First-principles data

orthorhombic HfNb₂VO₈ [Cmmm] | HSE | largest spin moment on one atom: 1.671 μB
trigonal Mg₂MnPd₃ (101̄0) surface [P3̄m1], 7.6 Å thick layer | HSE (remark: not the ground state; doubtful: the result may have an error that comes from the set-up or the analysis) | largest spin moment on one atom: 4.526 μB
rhombohedral Ba₃Ti₄O₉ [R3̄m] | HSE | largest spin moment on one atom: 0.871 μB
SrCuMnSe3 [P21/m], (010) surface, 7.8 Å film | HISS | largest spin moment on one atom: 4.197 μB